r²SCANh gives MgWO4 (magnesium tungstate) (space group No. 12) a heat of formation of -2.59 eV per atom. Experiment gives MgWO4 (P2/c) a formation enthalpy of -345.2 kcal/mol, or -2.495 eV/atom (298 K).
r²SCAN gives K3Ba2N (space group P-3m1) a heat of formation of -0.24 eV per atom.
r²SCAN predicts that Ag3Sn4 (space group No. 166) has a heat of formation of 0.11 eV per atom.
r²SCAN+rVV10 predicts that CH2O2F2·HF (space group No. 4) has a heat of formation of -1.49 eV per atom.
r²SCAN predicts that Ra2ZrSi2O8 (space group P-3) has a heat of formation of -3.26 eV per atom.
r²SCAN+D4 predicts that AsBiO3 (space group No. 14) has a heat of formation of -1.36 eV per atom.
r²SCAN predicts that O21Sr9W4 (space group No. 167) has a heat of formation of -2.92 eV per atom.
r²SCAN predicts that Al3LuS6 (space group No. 146) has a heat of formation of -1.43 eV per atom.
HSE gives O5Si2Tl2 (space group No. 225) a heat of formation of -2.22 eV per atom.
r²SCAN predicts that CaNa10O16PdSc6 (space group No. 12) has a heat of formation of -2.66 eV per atom.
r²SCANh gives AlFeNaO6Pr (space group No. 11) a heat of formation of -2.46 eV per atom.
r²SCAN gives Au3CsS2 (space group No. 164) a heat of formation of -0.57 eV per atom.
r²SCAN+rVV10 gives As2Be3SiTe2 (space group No. 122) a heat of formation of -0.36 eV per atom.
r²SCAN+U gives Mg2Mo3O8 (space group No. 186) a heat of formation of -2.29 eV per atom.
r²SCAN predicts that GeClF (space group Pnma) has a heat of formation of -1.53 eV per atom.
HSE predicts that TaOsZnAl (space group F-43m) has a heat of formation of -0.38 eV per atom.
r²SCAN predicts that NaO4ScTi (space group No. 62) has a heat of formation of -3.24 eV per atom.
GGA-PBEsol gives La2Si3Zn5 (space group No. 99) a heat of formation of -0.49 eV per atom.
r²SCAN predicts that Cs3SbF6 (space group P21) has a heat of formation of -2.81 eV per atom.
r²SCAN+rVV10 predicts that Ba3Ge2La2Se4 (space group No. 166) has a heat of formation of -1.92 eV per atom.
r²SCAN predicts that ILa2Ni2 (space group No. 187) has a heat of formation of -0.78 eV per atom.
r²SCAN predicts that Fe5O9Ti (space group No. 9) has a heat of formation of -1.97 eV per atom.
r²SCAN+rVV10 gives Na3PSe4 (space group P-421c) a heat of formation of -0.91 eV per atom.
HSE06+D3 predicts that Be4CLi2N2 (space group No. 164) has a heat of formation of -0.80 eV per atom.